We ran HSE06+D3(BJ) on a neutral Se-site vacancy (site 8 of 8) in trigonal ZrTiSn2Se8 in No. 156 (48-atom cell, from the pure elements) (remark: doubtful: it includes the strain energy of another functional's geometry) and found that its formation energy is 4.2 eV. We ran r²SCAN+SOC on D019 Ti3Sn in No. 194 and found that its formation energy is -0.3 eV/atom. When a (010) surface slab of Ge9C (about 8 Å thick, with Si for the outermost Ge) is calculated with MS-PBEl (remark: doubtful: the gap is so narrow that the bands may be crossed or inverted), the computed smallest direct gap is 0.126 eV. When monoclinic Ca3Pt4Ga2(010) in No. 12 (8.5 Å film) is calculated with PBEsol, the surface energy is 1.2 J/m2.